With r²SCAN, we obtain for diamond (carbon) a lattice constant a of 3.560 Å, a density of 3.536 g/cm³, a mean distance to the nearest neighbour of 1.542 Å and a mean distance from C to its 4 nearest neighbours of 1.542 Å. In the lab, it shows a = 3.56 Å (diamond) and a density of 3515 kg/m³ (diamond, CVD diamond).
With r²SCAN, we obtain for LaAgMo2O8 (I-4) (+3% biaxial strain in the (001) plane) a lattice constant a of 5.533 Å, a lattice constant c of 11.27 Å, a density of 5.456 g/cm³, a mean distance to the nearest neighbour of 1.898 Å, a shortest distance from O to its first shell of neighbours of 1.777 Å and a longest distance from O to its first shell of neighbours of 1.782 Å.